Computed values

Task: estimate the r²SCAN result for Sc₂LiO₃ [#141].
Answer: magnetic moment 0.00 μ_B/atom

Q: What does r2SCAN+rVV10 give for Cd₃Sr₃Sb₄ [#220]?
A: The magnetic moment is 0.00 μ_B/atom.

Q: What does HSE06 give for Th2PON [Amm2]?
A: The magnetic moment is 0.00 μ_B/atom.

Task: estimate the r²SCAN result for Mo₂LiH₃ [#164].
Answer: magnetic moment 0.00 μ_B/atom

Q: What does r2SCAN+D4 give for Cd₃Se₂Br₂ [#115]?
A: The magnetic moment is 0.00 μ_B/atom.

Task: estimate the r²SCAN result for Ru₂UB₂C [#139].
Answer: magnetic moment 0.21 μ_B/atom

Q: What does r²SCAN give for Nb₂TiCN₂ [#164]?
A: The magnetic moment is 0.00 μ_B/atom.

Task: estimate the r2SCAN+rVV10 result for CuP₄S₃I [#2].
Answer: magnetic moment 0.00 μ_B/atom

Task: estimate the r²SCAN result for ZnCN2 [Cmc21].
Answer: magnetic moment 0.00 μ_B/atom

Q: What does r²SCAN give for Ti₃ThNa₂O₉ [#62]?
A: The magnetic moment is 0.00 μ_B/atom.

Q: What does r²SCAN give for GaZn₂CuTe₄ [#121]?
A: The magnetic moment is 0.00 μ_B/atom.

Task: estimate the PBEsol result for SnTi₂ [#194].
Answer: magnetic moment 0.00 μ_B/atom